Computed values

Ta-site Au in amorphous Ta₃₉Al₁₄N₄₇, avg. over sites by PBEsol on r2SCAN geometries (remark: not checked against measurements; a learned potential made the glass; some hops don't start from their lowest state; sites were chosen for an easy hop of the host's atom) => ΔE‡ for the hop into a neighboring Ta vacancy 0.62 eV